DFT results

formula; system; functional; DOS within ~0.2 eV of EF [states/eV per atom]
tantalum(IV) sulfide; nanosheet, two layers, parallel, S over Ta; LDA (VWN); 0.743